Calculated properties

When Sn6As4OS (001) (Cm, no. 8) is calculated with r²SCAN, the adsorption energy of intact H2O (r²SCAN) is -0.26 eV. When the (001) surface of TaNbAu (P4/nmm) is calculated with r²SCAN, the adsorption energy of intact H2O (r²SCAN) is -0.28 eV. We ran r²SCAN on Ir7Mg4Ge6 (111) (Im-3m, no. 229) and found that its adsorption energy of intact H2O (r²SCAN) is -0.81 eV. We ran r²SCAN on AlBi12NaTe21 (0001) (P3, no. 143) and found that its adsorption energy of intact H2O (r²SCAN) is -0.14 eV. When Al5ZnIr6 (001) (P4/mmm, no. 123) is calculated with r²SCAN, the adsorption energy of intact H2O (r²SCAN) is -0.83 eV. When B19 IrW (100) is calculated with r²SCAN, the adsorption energy of intact H2O (r²SCAN) is -0.69 eV. When the (001) surface of Ta17Zn5 (P2/m) is calculated with r²SCAN, the adsorption energy of intact H2O (r²SCAN) is -0.40 eV. We ran r²SCAN on Pd5B (010) (P2_1/c, no. 14) and found that its adsorption energy of intact H2O (r²SCAN) is -0.54 eV. When Mo3Nb4Ta5B4C8 (001) (Amm2, no. 38) is calculated with r²SCAN, the adsorption energy of intact H2O (r²SCAN) is -0.61 eV. We ran r²SCAN on the (110) surface of chalcopyrite MgSiAs2 (I-42d) and found that its adsorption energy of intact H2O (r²SCAN) is -1.37 eV. We ran r²SCAN on Pt16Ni16Ge6Si24BAs (001) (P1, no. 1) and found that its adsorption energy of intact H2O (r²SCAN) is -0.62 eV. When Au6Hf11N6 (001) (Pmmn, no. 59) is calculated with r²SCAN, the adsorption energy of intact H2O (r²SCAN) is -0.37 eV. When L12-ordered IrMn3 (111) is calculated with r²SCAN, the adsorption energy of intact H2O (r²SCAN) is -0.46 eV. We ran r²SCAN on Ti7Ga4O16 (0001) (R-3m, no. 166) and found that its adsorption energy of intact H2O (r²SCAN) is -0.24 eV. We ran r²SCAN on AuW2Ti (001) (P4/nmm, no. 129) and found that its adsorption energy of intact H2O (r²SCAN) is -0.23 eV. When AlMgK2Ge2 (001) (P-4m2, no. 115) is calculated with r²SCAN, the adsorption energy of intact H2O (r²SCAN) is -0.61 eV. We ran r²SCAN on Ti6Au3N4 (0001) (P3m1, no. 156) and found that its adsorption energy of intact H2O (r²SCAN) is -0.26 eV. We ran r²SCAN on Cu49Ni2Ge6 (001) (Cm, no. 8) and found that its adsorption energy of intact H2O (r²SCAN) is -0.58 eV. We ran r²SCAN on the (010) surface of Mn3N (Cmmm) and found that its adsorption energy of intact H2O (r²SCAN) is -0.35 eV. We ran r²SCAN on Au2Hf3N2 (001) (Pmmn, no. 59) and found that its adsorption energy of intact H2O (r²SCAN) is -0.37 eV. When Hf11N12 (0001) (R-3m, no. 166) is calculated with r²SCAN, the adsorption energy of intact H2O (r²SCAN) is -0.38 eV. We ran r²SCAN on Tl5Pd19 (312) (Pmmm, no. 47) and found that its adsorption energy of intact H2O (r²SCAN) is -0.38 eV. When the (100) surface of Ga3Se4 (P-43m) is calculated with r²SCAN, the adsorption energy of intact H2O (r²SCAN) is -0.69 eV. We ran r²SCAN on GaZn3Ir4 (110) (Im-3m, no. 229) and found that its adsorption energy of intact H2O (r²SCAN) is -0.35 eV. We ran r²SCAN on AlPt8PdCo4Fe2 (114) (P4/mmm, no. 123) and found that its adsorption energy of intact H2O (r²SCAN) is -0.65 eV. When Mn5O8 (0001) (R-3m, no. 166) is calculated with r²SCAN, the adsorption energy of intact H2O (r²SCAN) is -0.91 eV. When Au2Ti3C2 (0001) (R-3m, no. 166) is calculated with r²SCAN, the adsorption energy of intact H2O (r²SCAN) is -0.25 eV.